DFT results

compound  space group  system  functional  computed band gap [eV]  measured
seifertite (SiO2)  -  -  HSEsol  7.66  SiO2 (quartz, P3121): band gap = 9.0 eV (approximate)
Rh3Ag3Sb2  P4mm, no. 99  lattice parameters set to Co3Ag3Sb2 values  PBEsol  0.00  -
ZrO2  Pca2_1, no. 29  uniaxial [100] strain of -1.2%  HSE06@PBE  5.83  ZrO2 (phase not stated): band gap = 5.8 eV (gate oxide)
cubic perovskite CsCdF3  -  [001], [110] shear strain component = +1.2%  PBE  3.21  -
SnZrSe2Te2  -  2D sheet, isotropic in-plane strain of -1.2%  MS2  0.00  -
HfGeTi2O8  Pmm2  -  PBE+rVV10L  2.27  -
hexagonal Ge2Sb2Te5  -  -  LDA (VWN)  0.31  optical gap = 0.5 eV (hexagonal)
KNa2CuO2  I4mm, no. 107  -  PBE+D3(BJ)  1.72  -